First-principles data

ScAlPAs in Cm
functional: DFT (LDA)
formation energy per atom: -0.68 eV/atom

Co1 Ni1 Si2 Zr1 in I4̄m2, tetragonal
functional: hybrid DFT (HSE06)
formation energy per atom: -0.85 eV/atom

Fe2 Ir1 Pb4 Ru1 Sr2 in C222, orthorhombic
functional: optB88-vdW
remark: doubtful: it includes the strain energy of another functional's geometry
formation energy per atom: 0.18 eV/atom

BaCdO2 in P3121
functional: DFT (r2SCAN)
formation energy per atom: -1.99 eV/atom

Ca2MgAl3 in R-3m
functional: BLYP
formation energy per atom: -0.35 eV/atom

germanium tetrachloride in I4̄2m, tetragonal
functional: DFT (r2SCAN)
remark: doubtful: it includes the strain energy of another functional's geometry
formation energy per atom: -1.10 eV/atom

Ca1 Mg3 O4 in Cmmm, orthorhombic
functional: DFT (r2SCAN)
formation energy per atom: -2.99 eV/atom

ordered ZnS₀.₂₅Se₀.₇₅ in Cm, monoclinic
functional: MACE-MPA-0 (machine-learned potential)
formation energy per atom: -0.74 eV/atom

Cd3InGa2Sb3S3 in Cm
functional: optB88-vdW
remark: doubtful: it includes the strain energy of another functional's geometry
formation energy per atom: -0.41 eV/atom

Ir1 S1 Sn1 in P2₁/c, monoclinic
functional: hybrid DFT (HSE06)
formation energy per atom: -0.56 eV/atom

Al1 Si1 Y1 in I4₁md, tetragonal
functional: DFT (r2SCAN)
formation energy per atom: -0.68 eV/atom

Ti6Sn2O in Fm-3m
functional: r²SCAN+rVV10
formation energy per atom: -0.91 eV/atom